Simulation summary

Task: estimate the HSE06 ΔSCF on r²SCAN+rVV10 geometries result for a C atom (in C4H13N2OSn; bonded to 3 H and N; one of 4 alike) of the adsorbed product of the step O-Sn(NMe2)3* + H2O → O-Sn(NMe2)2(OH)* + HNMe2 (earlier: Sn(NMe2)4 binds at O-H and loses NMe2 as HNMe2) on (101) surface of α-cristobalite SiO2 with a single-silanol density of 4.9 nm⁻² (coverage 0.61 per nm²) (remark: its lab check passed, but had no case like this; the product may have lower forms).
Answer: core-level C 1s binding energy (from the vacuum level of the adsorbate-free surface, calibrated to one measured line) 291.26 eV